compound, symmetry, system, functional, binding energy of the lowest zero-momentum exciton [eV], RI at 589 nm (incl. excitons), observed
ferroelectric LiTaO3, "R3c, no. 161", under +1.12% shear between [0001] and [11-20], HSE06+BSE, 0.525, 2.294, "unstrained LiTaO3 (R3c): refractive index 2.175 (single crystal, at 589 nm)"